Calculated properties

When trigonal Ta3NbNi8 [P3m1, trigonal] (+4.5% shear, axes [0001] and [1-100]) is calculated with PET-MAD-S 1.6 (machine-learned potential), the total energy per atom referenced to zero strain is 5.440 meV per atom and the shear stress is 3.082 GPa.
When a sheet of molybdenum disulfide (uniaxial Δa/a0 = +3% at fixed transverse dimensions, with a the shortest lattice vector) is calculated with PET-OMAD-S (machine-learned potential) (remark: without LO-TO splitting), the highest phonon wavenumber at q = 0 (without LO–TO splitting) is 454 1/cm.